Computed values

GaAl2BN4 (space group Pm) by GGA-PBE => minimum first-shell distance around N 1.563 Å, distance from N to its farthest first-shell neighbor 2.006 Å